Computed values

SevenNet-l3i5 (machine-learned potential) predicts that a neutral oxygen interstitial in tetragonal HfGeO4 (space group I41/a, No. 88) (24-atom supercell, referenced to the pure elements) has a formation energy E_f of 2.32 eV. WC gives the (10-10) surface plane of trigonal magnesium tin sulfide (Mg2SnS3) (space group P-3m1, No. 164) (16.4 Å slab) (remark: doubtful: it includes the strain energy of another functional's geometry) an E_surf of 0.94 J m⁻². GW (G0W0@PBE) gives orthorhombic Sb2SeSI2 (space group Pmn21, No. 31) a computed bandgap energy of 1.84 eV. DFT-PBEsol predicts that the tetragonal SiO2(100) surface (space group I41/amd, No. 141) (5.3 Å slab) (remark: doubtful: it includes the strain energy of another functional's geometry) has an E_surf of 1.33 J m⁻². In the lab, SiO2 (amorphous) shows a mean surface energy of 0.259 J/m² (296 K, surface in air, HF solution calorimetry).